- cubic CaAu5 intermetallic (space group #216): r2SCAN volume per atom 19.7 Å³ per atom
- ThCr2Si2-type BaNi2As2: PBEsol volume per atom 19.3 Å³ per atom
- chalcopyrite LiInTe2: PET-OMAD-S (machine-learned potential) volume per atom 32.4 Å³ per atom
- tetragonal GaAlP2 (gallium aluminum phosphide) (space group #115), (001)-plane biaxial strain: +2%: SevenNet-0 (machine-learned potential) volume per atom 21.2 Å³ per atom